Computed values

MgV2O2F8, neutral Vac_V in a sheet, simulation box of 26 atoms; DFT-r2SCAN (remark: doubtful); ionization potential 9.65 eV
zirconium disulphide, vanadium-on-zirconium substitution in a sheet, x_V = 11.1%; HISS (remark: doubtful); ionization potential 7.33 eV
strontium selenite (Pnma), (100)-oriented surface, t_film = 12.5 Å; DFT-HSE06; ionization potential 6.45 eV
GaAl2B2As5 (R3m), (11-20)-oriented surface, t_film = 3.8 Å; rev-vdW-DF2; ionization potential 5.36 eV
Ca2BeN2 (I4/mmm), (100) surface, 3.5 Å film; TASK; ionization potential 0.89 eV
ScIn2N3 (Immm), (010)-oriented surface, t_film = 11.6 Å; DFT-r2SCAN; ionization potential 4.23 eV
CdI2-type hafnium(IV) selenide, ultrathin sheet, 1 monolayer; PBE0@PBE; ionization potential 6.38 eV
Y2GeCl2 (R-3m), ultrathin sheet, 1 monolayer; r2SCAN+D3(BJ); ionization potential 4.41 eV
scandium orthoaluminate perovskite, (100)-oriented surface, t_film = 7.8 Å; mBEEF; ionization potential 6.86 eV
NaLiTe (P4/nmm), (100)-oriented surface, t_film = 9.0 Å; DFT-HSE06; ionization potential 4.99 eV
uranium difluoride dioxide, S_F in a sheet, substitution level 1/14; PBEsol+U (remark: doubtful: the result may have an error that comes from the set-up or the analysis); ionization potential 8.26 eV
InNiO3 (Pnma), (001)-oriented surface, t_film = 5.1 Å; DFT-r2SCAN; ionization potential 6.19 eV
CaTi2WO8 (C2/m), (100)-oriented surface, t_film = 10.5 Å; DFT-HSE06; ionization potential 7.79 eV
quartz-type germanium(IV) oxide, (10-11)-oriented surface, t_film = 3.4 Å; DFT-PBEsol; ionization potential 6.97 eV
InSnBr3 (R3c), (11-20)-oriented surface, t_film = 11.9 Å; DFT-HSE06 (remark: doubtful: the cells may differ in a second way, such as a distortion that only some of them made, so their differences needn't come from the stated change); ionization potential 6.24 eV
LaCrS3 (Pnma), (010)-oriented surface, t_film = 3.8 Å; DFT-HSE06; ionization potential 5.78 eV